Computed values

Task: estimate the HSE06 on r2SCAN geometries result for a Ga atom (bonded to 4 O; 2.33 Å from the defect) at interstitial H (charge +1; as a hydroxyl; nearest metals Ga at 2.3 Å, Zn at 2.5 Å, Zn at 2.7 Å, In at 2.8 Å and In at 3.5 Å) in a-InGaZnO4 model prepared by cooling at 270 K/ps (remark: such values missed their lab check; a learned potential made the glass; includes a lasting rearrangement of the glass).
Answer: ⁷¹Ga NMR quadrupolar coupling parameter C_Q 6.7 MHz

Task: estimate the PBEsol (partly with r2SCAN force constants) + T-matrix and Boltzmann transport result for Rh on C's site in 4H-SiC [P63mc] (4H polytype, quasi-cubic (k) C site, charge +1, no free-carrier scattering, 1e20 defects/cm³) (remark: the same calculation in r2SCAN missed its lab check on dopants that give free carriers; the defect's scattering is probably a little low; from a small supercell, whose images affect the defect strongly).
Answer: lattice thermal conductivity perpendicular to the c axis at 300 K 129 W/m·K and c-axis lattice thermal conductivity κL at 300 K 114 W/m·K

Task: estimate the r²SCAN result for F solute atom at the Σ3 (112) symmetric tilt grain boundary about [1-10] in fcc Rh (one solute atom per 0.71 nm²) (remark: only its sign was checked against measurements).
Answer: solute-induced change in the work of separation per solute atom in the Rice-Wang model, lowest-energy site on either fracture surface (negative = embrittling) -3.21 eV and change in work of separation per unit area (solute at its most stable site on either fracture surface) -0.73 J/m²

Q: What does RPBE on r2SCAN geometries give for the recoil ejection of Cl from the surface of clean Cu(111) + 6.1 Cl/nm² (kick along the outward normal to the Cl atom, which has 3 Cl-Cu bonds to the surface and is outermost, 0.66 nm² cell at 0 K) (remark: the same calculation in r2SCAN missed its lab check on differences between elements' cohesive energies)?
A: The unrelaxed removal energy of neutral Cl (all atoms fixed) is 2.88 eV.

Task: estimate the r²SCAN result for the As_Si-Mg_Si associate in alpha-quartz SiO2 (charge -1).
Answer: net Bader charge of one oxygen atom located 4.5 Å from the centre of the defect -1.62 e, net Bader charge of one silicon atom located 4.6 Å from the centre of the defect 3.23 e and net Bader charge of one oxygen atom located 5.0 Å from the centre of the defect -1.62 e

Q: What does r2SCAN+rVV10 give for the etch step (*Si)2(*SiH)SiH + H2O(g) → (*Si)2SiH(OH) + *SiH2 (H2O breaking the Si-Si dimer bond) on silicon (100)-(2×1) with a single hydrogen on each dimer atom (1.18 nm² cell)?
A: The zero-point vibrational energy correction to the barrier from the adsorbed state is -0.01 eV, the zero-point energy correction to the transition-state energy, relative to the separated reactants is 0.04 eV, the zero-point vibrational energy correction to the adsorption energy before reaction is 0.05 eV and the zero-point correction to ΔEr, infinitely separated reactants to product is 0.00 eV.

Task: estimate the rev-vdW-DF2 result for the decomposition of surface-bound MoH2 to surface-bound MoH and hydrogen adatom on Mo(111) (remark: this method puts whole depositions too far uphill).
Answer: ΔrE for separately adsorbed species 0.15 eV

Task: estimate the ωB97M-V//PBE0-D3(BJ) result for the gas-phase reaction Al(CH3CH(CH2)CH3)2(hfac) → AlH(CH3CH(CH2)CH3)(hfac) + CH3C(CH2)CH3 (hfac: hexafluoroacetylacetonate) (remark: not checked against measurements).
Answer: heat of reaction, ΔH, at 298 K 109.5 kJ/mol